DFT results

| formula | case | functional | remark | initial-state Bader charge of Hf (no core hole) [e] | Bader charge of Hf with the core hole (hole charge included) [e] |
|---|---|---|---|---|---|
| hydroxylated m-HfO2(-111) slab with 2.3 singly coordinated and 2.3 bridge-bonded OH groups per nm² of surface | surface Hf atom (bonded to 5 O, and to C of the adsorbate; 1.8 Å below the adsorbate-free surface's top heavy atom) beside intact adsorbed CH2, adsorbed at a surface density of 0.76 × 10¹⁴ per cm² | r2SCAN on r2SCAN+rVV10 geometries | at best metastable, as a reacted form is lower; a bond of the surface opens | 2.55 | 2.63 |